Computed values

cubic Ge(100)/cubic GaSb(100) by r2SCAN+rVV10 with HSE06 band edges → valence band offset E$_v$(Ge) − E$_v$(GaSb) 0.30 eV, conduction band offset E$_c$(Ge) − E$_c$(GaSb) 0.36 eV [experiment: the interface of Ge with GaSb: valence band offset 0.2 eV (Ge's edge is the higher, photoemission), conduction band offset 0.2 eV (Ge's edge is the higher, (110) face, amorphous Ge on GaSb(110), staggered gaps, photoemission)]